First-principles data

| Compound | Case | Theory | Remark | Quadrupole coupling C_Q of ¹⁷O [MHz] | Field-gradient asymmetry η |
|---|---|---|---|---|---|
| amorphous InGaZnO$_4$ generated with a cooling rate of 270 K/ps | O atom (bonded to 2 Ga and 1 Zn at 1.84 to 1.94 Å), defect-free quenched configuration #6 | r2SCAN | such values missed their lab check; a learned potential made the glass | 5.52 | 0.33 |